Relaxed structures from a DFT study of perovskite BaZrO3 with 1 Ca for Zr and 1 O vacancy in 8 formula units; lowest arrangement found, stress-free

They can include metastable forms, forms that only their symmetry keeps from distorting, and reference structures, such as a clean host or a free molecule. Many lattices were held, and may come from another functional. Learned potentials proposed many of the starting structures, and made any amorphous part.

A crystal, started in the perovskite structure (8 Ba, 1 Ca, 23 O and 7 Zr atoms), loosely relaxed in PBEsol with the lattice free:
39
Lattice="8.4174 -0.0003 -0.0008 -0.0003 8.3573 -0.0137 -0.0008 -0.0137 8.3821" pbc="T T T"
O 6.313 1.913 0.004
Ba 0.002 4.248 0.033
Ba 4.203 4.246 0.036
O 6.306 6.419 0.029
Ba 4.285 8.323 0.047
Ba 8.333 8.321 0.047
O 2.105 6.008 0.094
O 2.107 0.005 1.791
O 6.317 4.17 1.907
Zr 2.102 2.042 2.1
O 4.206 2.122 2.109
Zr 6.311 2.099 2.099
O 8.416 2.108 2.111
O 4.224 6.215 2.119
O 8.397 6.226 2.111
Zr 2.101 6.273 2.115
Zr 6.31 6.252 2.1
O 6.307 -0.003 2.226
O 2.096 4.136 2.373
Ba 4.249 4.2 4.135
Ba 8.375 4.202 4.139
O 2.097 6.701 4.107
O 2.102 1.671 4.224
O 6.31 2.292 4.191
O 6.312 6.063 4.181
Ba 4.256 8.302 4.17
Ba 8.363 8.302 4.168
O 2.116 4.086 5.914
O 6.322 0.031 6.086
Zr 2.104 2.224 6.236
O 0.042 1.925 6.297
O 4.162 1.903 6.299
Zr 6.31 2.044 6.291
Ca 2.103 6.216 6.266
Zr 6.308 6.269 6.291
O 4.286 6.531 6.341
O 8.333 6.504 6.348
O 6.298 4.158 6.458
O 2.101 2.18 8.337

A crystal, started in the perovskite structure (Ba8CaZr7O23), relaxed in PBEsol with the lattice free:
{"group": "Pm", "cell": {"a": 8.357, "b": 8.418, "c": 8.382, "beta": 90.19}, "sites": [["Ba", "2c", 0.5033, 0.2549, 0.4904], ["Ba", "2c", 0.508, 0.2496, 0.0009], ["Ba", "2c", 0.994, 0.256, 0.4949], ["Ba", "2c", 0.9955, 0.2595, 0.0032], ["Ca", "1a", 0.7449, 0, 0.7447], ["O", "1a", 0.0008, 0, 0.2096], ["O", "1a", 0.2007, 0, 0.5002], ["O", "1a", 0.2624, 0, 0.9909], ["O", "1a", 0.4899, 0, 0.7023], ["O", "1a", 0.4952, 0, 0.28], ["O", "1a", 0.7188, 0, 0.0083], ["O", "1a", 0.8026, 0, 0.4873], ["O", "1b", 0.0046, 0.5, 0.722], ["O", "1b", 0.2286, 0.5, 0.9969], ["O", "1b", 0.2749, 0.5, 0.4965], ["O", "1b", 0.4985, 0.5, 0.7673], ["O", "1b", 0.4992, 0.5, 0.2243], ["O", "1b", 0.7259, 0.5, 0.496], ["O", "1b", 0.768, 0.5, 0.0007], ["O", "1b", 0.9998, 0.5, 0.2617], ["O", "2c", 0.23, 0.2447, 0.7477], ["O", "2c", 0.2533, 0.25, 0.2482], ["O", "2c", 0.7445, 0.2521, 0.2496], ["O", "2c", 0.7808, 0.2596, 0.7542], ["Zr", "1a", 0.2446, 0, 0.2469], ["Zr", "1a", 0.2671, 0, 0.7404], ["Zr", "1a", 0.7508, 0, 0.2495], ["Zr", "1b", 0.2455, 0.5, 0.747], ["Zr", "1b", 0.2513, 0.5, 0.2468], ["Zr", "1b", 0.7483, 0.5, 0.2477], ["Zr", "1b", 0.7511, 0.5, 0.7477]]}

A crystal, started in the perovskite structure (Ba8CaZr7O23), relaxed in r2SCAN+rVV10 with the lattice free:
{"group": "Pm", "cell": {"a": 8.385, "b": 8.442, "c": 8.424, "beta": 90.13}, "sites": [["Ba", "2c", 0.5046, 0.2543, 0.4927], ["Ba", "2c", 0.5083, 0.2499, 0.9991], ["Ba", "2c", 0.9944, 0.2563, 0.493], ["Ba", "2c", 0.9946, 0.257, 0.003], ["Ca", "1a", 0.7464, 0, 0.7447], ["O", "1a", 0.002, 0, 0.2206], ["O", "1a", 0.2084, 0, 0.5006], ["O", "1a", 0.2522, 0, 0.9909], ["O", "1a", 0.4897, 0, 0.7156], ["O", "1a", 0.4962, 0, 0.2708], ["O", "1a", 0.7372, 0, 0.0076], ["O", "1a", 0.7957, 0, 0.4872], ["O", "1b", 0.0036, 0.5, 0.7303], ["O", "1b", 0.237, 0.5, 0.9965], ["O", "1b", 0.2674, 0.5, 0.4963], ["O", "1b", 0.4977, 0.5, 0.7599], ["O", "1b", 0.4992, 0.5, 0.2312], ["O", "1b", 0.7324, 0.5, 0.4951], ["O", "1b", 0.7597, 0.5, 0.9999], ["O", "1b", 0.9998, 0.5, 0.2556], ["O", "2c", 0.2295, 0.2448, 0.7472], ["O", "2c", 0.2531, 0.25, 0.2475], ["O", "2c", 0.745, 0.2523, 0.2488], ["O", "2c", 0.7756, 0.2597, 0.7512], ["Zr", "1a", 0.2447, 0, 0.2471], ["Zr", "1a", 0.2659, 0, 0.7421], ["Zr", "1a", 0.7509, 0, 0.2493], ["Zr", "1b", 0.2451, 0.5, 0.747], ["Zr", "1b", 0.2517, 0.5, 0.2463], ["Zr", "1b", 0.7481, 0.5, 0.247], ["Zr", "1b", 0.7511, 0.5, 0.7471]]}

A crystal, started in the perovskite structure (Ba8CaZr7O23), relaxed in LDA with the lattice free:
{"group": "Pm", "cell": {"a": 8.284, "b": 8.356, "c": 8.311, "beta": 90.18}, "sites": [["Ba", "2c", 0.5037, 0.2545, 0.491], ["Ba", "2c", 0.5077, 0.2492, 0.0004], ["Ba", "2c", 0.994, 0.2559, 0.495], ["Ba", "2c", 0.9955, 0.2587, 0.0032], ["Ca", "1a", 0.7449, 0, 0.7447], ["O", "1a", 0.0005, 0, 0.2082], ["O", "1a", 0.1991, 0, 0.5003], ["O", "1a", 0.2635, 0, 0.9914], ["O", "1a", 0.4902, 0, 0.7011], ["O", "1a", 0.4954, 0, 0.2816], ["O", "1a", 0.7171, 0, 0.0077], ["O", "1a", 0.8039, 0, 0.488], ["O", "1b", 0.0041, 0.5, 0.7178], ["O", "1b", 0.2253, 0.5, 0.9968], ["O", "1b", 0.2782, 0.5, 0.4967], ["O", "1b", 0.4985, 0.5, 0.77], ["O", "1b", 0.4993, 0.5, 0.2203], ["O", "1b", 0.723, 0.5, 0.4961], ["O", "1b", 0.7712, 0.5, 0.0004], ["O", "1b", 0.9999, 0.5, 0.264], ["O", "2c", 0.2293, 0.2449, 0.7482], ["O", "2c", 0.2539, 0.2499, 0.2485], ["O", "2c", 0.7443, 0.2519, 0.2496], ["O", "2c", 0.7811, 0.259, 0.7544], ["Zr", "1a", 0.2449, 0, 0.2475], ["Zr", "1a", 0.2664, 0, 0.7406], ["Zr", "1a", 0.7507, 0, 0.2496], ["Zr", "1b", 0.2456, 0.5, 0.7472], ["Zr", "1b", 0.2515, 0.5, 0.2471], ["Zr", "1b", 0.7483, 0.5, 0.2476], ["Zr", "1b", 0.7513, 0.5, 0.7478]]}
